C11H20N2O4 (space group P-1) by r2SCAN+rVV10 => nearest neighbours (H–O) 0.99 Å, nearest neighbours (C–H) 1.09 Å, nearest neighbours (C–O) 1.40 Å, nearest neighbours (C–N) 1.46 Å
MnCd2KBr8 (space group P-1) by r2SCAN+U+rVV10 => energy of formation -1.07 eV/atom
MnLiBr3 (space group P2_1/m) by r2SCAN+U+rVV10 => volume 25.1 Å³/atom
SrO2 (space group Pnma) by r²SCAN => field gradient Vzz (Sr) -4.18 ×10²¹ V/m², field gradient's asymmetry (Sr) 0.90, quadrupole coupling size (Sr) 30.8 MHz, highest NQR line (Sr) 4.78 MHz